Computed values

Calculations on the reaction ZrCp(NMe2)3 → Zr(C5H5)(NMe2)2* + NMe2* (dissociative adsorption) on clean α-quartz SiO2(0001) with its dangling bonds closed by Si-O-Si linkages (periodic cell with a 1.44 nm² cross section) with r2SCAN+rVV10 (remark: another bond may react more easily; may be largely strain) yield an equilibrium length of the product's newly created Zr-O bond of 2.05 Å and an equilibrium length of the product's newly created N-Si bond of 1.71 Å.